Calculated properties

the gas-phase reaction V(tBu)4 → VH(tBu)3 + Me2C=CH2 was studied in transition-state theory on PBE0-D3(BJ) (remark: not checked against measurements), where its log10 k∞ (s⁻¹) at 200 °C equals -3.4, its log10 k∞ (s⁻¹) at 300 °C equals -0.7 and its log10 k∞ (s⁻¹) at 400 °C equals 1.2.